Simulation summary

| Crystal | Space group | Functional | Remark | Result |
|---|---|---|---|---|
| Ca3 Zn1 | #63 | r²SCAN | the magnetic order is undecided | net magnetization 0.07 μ_B/atom |
| Co15 Mn2 Y2 | #166 | r²SCAN | - | net magnetization 1.66 μ_B/atom |
| yttrium sesquichloride | #12 | r²SCAN | - | net magnetization 0.00 μ_B/atom |
| Li2Mg3Cl8 | R-3m | r²SCAN | - | volume 21.7 A^3/atom |